Simulation summary

- orthorhombic Fe3B4 [Immm], (010) slab, 7.4 Å film: DFT-HSE06 (remark: doubtful) vacuum work function 5.08 eV
- tetragonal CuZrSi2 [P4/nmm], (100) slab, 5.5 Å film: DFT (LDA) vacuum work function 4.46 eV
- Hf2CoGe2 [P4/mbm], (100) surface, 9.3 Å film: r2SCAN+rVV10 vacuum work function 3.93 eV
- tetragonal Mo4VTa5 [P4/mmm], (110) slab, 9.0 Å film: DFT-r2SCAN vacuum work function 4.70 eV